rhombohedral SnGe (R-3m), (0001) in-plane biaxial strain of -1% / GAM / volume: 32 Å³/atom
orthorhombic Ta2FeCoNi4 (Cmmm) / r2SCAN+rVV10 / net moment: 0.4 μB/atom
monoclinic Be2ZnSe3 (Cc), (001) in-plane biaxial strain of +3.6% / DFT (PBEsol) / volume: 20 Å³/atom
In2Ga5P7 (R3m) / DFT (r2SCAN) / lattice constant a: 3.943 Å / lattice constant c: 67.94 Å / density: 4.329 g/cm³ / mean distance to the nearest neighbour: 2.381 Å
hexagonal Ca3Ag (P-6m2) / hybrid DFT (HSE06) / density of states within about 0.2 eV of the Fermi level: 0.725 states/eV per atom / shear modulus (Hill average): 6.87 GPa / Young's modulus (Hill average): 18.48 GPa / elastic constant C11: 25.27 GPa / elastic constant C12: 18.13 GPa / elastic constant C13: 12.77 GPa
triclinic HfSnPtSe5S (P1) / hybrid DFT (HSE06) / computed band gap: 1.5 eV
trigonal Al4AsP3 (P3m1) / DFT (PBEsol) / bulk modulus: 83 GPa
tetragonal MgRuGa (I4mm) / DFT (LDA) / energy of formation: -0.2 eV/atom
orthorhombic Al2Ga3N3O3 (Pmm2) / DFT (r2SCAN) / static permittivity: 9
In3GaB2As6 (P3m1) / r2SCAN-L / volume: 23 Å³/atom
Zr2AuAg (P4mm) / SevenNet-0 (machine-learned potential) (remark: without LO-TO splitting) / top optical phonon: 177 cm-1
tetragonal LaMg2Ag4 (I4/mmm) / hybrid DFT (HSE06) / volume: 21 Å³/atom